Calculated properties

Crystal & Symmetry & Functional & net magnetic moment μ [μ_B/atom] \\
\hline
SrAg & Pm-3m & PBE & 0.00 \\
Cs₂NaScH₆ & Fm3̄m & r²SCAN & 0.00 \\
TeCl & Cm & r2SCAN+D4 & 0.00 \\
LiScMg₂Sn₂ & P4̄m2 & r²SCAN & 0.00 \\
RbHf₂N₃ & I4/mmm & HSE06 & 0.00 \\
Ta2O5 & I-4 & PBEsol & 0.00 \\
lithium indium telluride (LiInTe₂) & P3m1 & r2SCAN+rVV10 & 0.00 \\
Tl₄CaBr₆ & C2/m & r2SCAN+rVV10 & 0.00 \\
Ti₂ZnAl & P4/mmm & PBEsol & 0.00 \\
SnI₂·2H₂O & Fmm2 & rev-vdW-DF2 & 0.00 \\
Sc₂SbO₂ & I4/mmm & r2SCAN+rVV10 & 0.00 \\
CaYNiH₅ & I4mm & r²SCAN & 0.00 \\